Simulation summary

[DFT (r2SCAN)] LaAgZnIn [F-43m]: reflectance at 450 nm = 48 %, reflectance at 550 nm = 58 %, reflectance at 633 nm = 68 %, reflectance at 650 nm = 68 %
[DFT (r2SCAN)] ordered PdGe0.5Si0.5 [Pmc21]: reflectance at 450 nm = 54 %, reflectance at 550 nm = 52 %, reflectance at 633 nm = 51 %, reflectance at 650 nm = 51 %
[DFT (r2SCAN)] ordered PtGa0.5Al1.5 [Pmc21]: reflectance at 450 nm = 52 %, reflectance at 550 nm = 50 %, reflectance at 633 nm = 53 %, reflectance at 650 nm = 53 %
[DFT (r2SCAN)] MnCoGe [P-62m]: reflectance at 450 nm = 54 %, reflectance at 550 nm = 54 %, reflectance at 633 nm = 53 %, reflectance at 650 nm = 53 %
[DFT (r2SCAN)] BaSrAg5Al5 [Amm2]: reflectance at 450 nm = 58 %, reflectance at 550 nm = 59 %, reflectance at 633 nm = 58 %, reflectance at 650 nm = 58 %
[DFT (r2SCAN)] Mg12InGa3 [P4/mmm]: reflectance at 450 nm = 80 %, reflectance at 550 nm = 80 %, reflectance at 633 nm = 83 %, reflectance at 650 nm = 83 %
[DFT (r2SCAN)] Ba3Mg3In8 [Immm]: reflectance at 450 nm = 64 %, reflectance at 550 nm = 63 %, reflectance at 633 nm = 62 %, reflectance at 650 nm = 61 %
[DFT (r2SCAN)] Zr5Sb [Cmmm]: reflectance at 450 nm = 55 %, reflectance at 550 nm = 52 %, reflectance at 633 nm = 51 %, reflectance at 650 nm = 52 %